We ran TASK on a neutral Pd vacancy (site 3 of 3) in Pd3NiGe4 (space group Pm) (32-atom cell) and found that its DOS within ~0.4 eV of E_F is 0.280 states/eV per atom.

We ran HISS on a neutral aluminum antisite on the cobalt site in MoCo2Al (space group Fm-3m, cubic) (32-atom cell) and found that its DOS within ~0.4 eV of E_F is 0.316 states/eV per atom, its spin polarisation in the vicinity of the Fermi level is 61.59 %, its net spin magnetic moment per cell is 24.66 Bohr magnetons and its maximum local spin moment is 1.844 Bohr magnetons.

We ran rVV10 on a neutral W vacancy (site 1 of 2) in TaNbW2S8 (space group P3m1) (36-atom cell) and found that its DOS within ~0.4 eV of E_F is 0.420 states/eV per atom.

When antimony on the molybdenum site in MoAl5 (space group C2/c, monoclinic) (1 in 6) is calculated with r2SCAN meta-GGA, the DOS within ~0.4 eV of E_F is 0.349 states/eV per atom.

When tin on the magnesium site (site 3 of 3) in Mg5Ag6Al (space group C2/m, monoclinic) (1 in 10) is calculated with HSE06 hybrid DFT, the DOS within ~0.4 eV of E_F is 0.220 states/eV per atom.

We ran rev-vdW-DF2 on cadmium on the tin site (site 1 of 2) in Mn2FeSn3 (space group Cmmm, orthorhombic) (1 in 18) and found that its DOS within ~0.4 eV of E_F is 0.680 states/eV per atom, its spin polarisation in the vicinity of the Fermi level is -31.81 %, its net spin magnetic moment per cell is 37.86 Bohr magnetons and its maximum local spin moment is 2.597 Bohr magnetons.

We ran r2SCAN meta-GGA on a neutral titanium antisite on the niobium site (next to 2 Cu, 8 Nb and 4 Ti) in TiNb2Cu (space group P4mm, tetragonal) (32-atom cell) and found that its DOS within ~0.4 eV of E_F is 1.018 states/eV per atom.

We ran optPBE-vdW on Mg2FeGa3 (space group Cmcm, orthorhombic) and found that its DOS within ~0.4 eV of E_F is 0.449 states/eV per atom, its spin polarisation in the vicinity of the Fermi level is -15.23 % and its maximum local spin moment is 1.552 Bohr magnetons.

When antimony on the chromium site in WCr4Al (space group F-43m, cubic) (1 in 16) is calculated with rMS-RPBEl, the DOS within ~0.4 eV of E_F is 0.611 states/eV per atom.

When aluminum on the zinc site in Sc4Ru2ZnGa (space group R-3m, rhombohedral) (1 in 4) is calculated with HSE12, the DOS within ~0.4 eV of E_F is 0.384 states/eV per atom.

We ran r2SCAN+D3(BJ) on Pd16Al15Ga (space group Fm-3m) and found that its DOS within ~0.4 eV of E_F is 0.319 states/eV per atom.

When a neutral bismuth antisite on the magnesium site in Mg2BiO4 (space group I41/amd, tetragonal) (28-atom cell) is calculated with HISS, the DOS within ~0.4 eV of E_F is 0.179 states/eV per atom.

When Ba2Ga7Sn (space group P-4m2) is calculated with r2SCAN+SOC (remark: doubtful), the DOS within ~0.4 eV of E_F is 0.280 states/eV per atom.

When arsenic on the oxygen site (site 2 of 3) in WPO5 (space group C2/c, monoclinic) (1 in 20) is calculated with r2SCAN meta-GGA, the DOS within ~0.4 eV of E_F is 0.360 states/eV per atom.

When W2C3 (space group Imm2, orthorhombic) is calculated with DFT (PBEsol), the DOS within ~0.4 eV of E_F is 0.339 states/eV per atom.

When SrLa3Au4 (space group P4/mmm) is calculated with HISS, the DOS within ~0.4 eV of E_F is 0.592 states/eV per atom.

We ran HSE06 hybrid DFT on Ni substituting for V in Ta4VN5 (space group P-6m2) (1 in 4) and found that its DOS within ~0.4 eV of E_F is 0.097 states/eV per atom, its spin polarisation in the vicinity of the Fermi level is 34.76 %, its net spin magnetic moment per cell is 3.476 Bohr magnetons and its maximum local spin moment is 1.109 Bohr magnetons.

We ran HSE06 hybrid DFT on HfZrNi4 (space group F-43m, cubic) and found that its DOS within ~0.4 eV of E_F is 0.533 states/eV per atom.

When ZrPd2Au (space group I4/mmm, tetragonal) is calculated with DFT (PBEsol), the DOS within ~0.4 eV of E_F is 0.335 states/eV per atom.

We ran HSE06 hybrid DFT on CsTi5Se8 (space group C2/m, monoclinic) and found that its DOS within ~0.4 eV of E_F is 0.343 states/eV per atom.

When Mg3Pd2Ag3 (space group P-62m, hexagonal) is calculated with HSE06 hybrid DFT, the DOS within ~0.4 eV of E_F is 0.276 states/eV per atom.

When the neutral germanium vacancy (next to 2 Ge and 2 Sn) in SnGe3 (space group Cmcm, orthorhombic) (32-atom cell) is calculated with r2SCAN meta-GGA, the DOS within ~0.4 eV of E_F is 0.192 states/eV per atom.

When HfZrTiTe3Se3 (space group Cm, monoclinic) is calculated with DFT-LDA, the DOS within ~0.4 eV of E_F is 0.358 states/eV per atom.

We ran MS-PBEl on a neutral aluminum antisite on the zinc site (next to 3 Al and 9 Zn) in Zn4Al3 (space group P63/m, hexagonal) (28-atom cell) and found that its DOS within ~0.4 eV of E_F is 0.353 states/eV per atom.